First-principles data

Q: What does optB88-vdW give for V substituting for Hf (10-fold site) in Hf3Te2 (I4/mmm) (1 in 15) (remark: doubtful: it includes the strain energy of another functional's geometry)?
A: The energy of substitution is 0.6 eV.

Q: What does r2SCAN meta-GGA give for an Al atom occupying a Zn lattice site in tetragonal K<sub>2</sub>NaZnF<sub>6</sub> (I4/m) (1 out of 4)?
A: The density of states N(E) averaged over approximately E<sub>F</sub> ± 0.4 eV is 0.456 states/eV per atom.

Q: What does HSEsol give for tetragonal Co<sub>3</sub>Si (I4/mcm)?
A: The net magnetic moment μ is 1.2 Bohr magnetons per atom.

Q: What does HSE12s give for the (100) surface of Ta3Pd (Cmmm) (5.2 Å film)?
A: The theoretical band gap is 0.0 eV.

Task: estimate the HSE06 hybrid DFT result for an O atom occupying an As lattice site (site 1 of 7) in monoclinic In<sub>3</sub>Al<sub>4</sub>As<sub>7</sub> (Cm) (1 out of 21) (remark: doubtful).
Answer: M<sub>tot</sub> per cell 0.500 μ_B and largest atomic spin magnetic moment 0.105 μ_B

Q: What does r2SCAN meta-GGA give for monoclinic Co<sub>2</sub>PdPtNi<sub>5</sub> (Cm)?
A: The ν (Hill average) is 0.317, the v<sub>L</sub> (polycrystal) is 5.429 km s⁻¹, the S-wave velocity of the polycrystalline material is 2.811 km s⁻¹ and the elastic Debye temperature θ<sub>D</sub> is 412.1 K.

Q: What does DFT (PBEsol) give for a (11-20)-cut slab of Rh<sub>2</sub>CoAl (approximately 8 Å thick, with Ga on the outermost Al sites)?
A: The density of states N(E) averaged over approximately E<sub>F</sub> ± 0.2 eV is 1.236 states/eV per atom, the spin polarisation in the vicinity of the Fermi level is -14.20 % and the largest atomic spin magnetic moment is 1.506 μ_B.

Task: estimate the DFT (PBEsol) result for the (101) surface of La3Cr2N6 (I4/mmm) (3.7 Å film).
Answer: average distance from each atom to its closest neighbor 1.996 angstrom, geometric slab thickness excluding atomic radii 3.001 angstrom and minimum distance between any two atoms 1.793 angstrom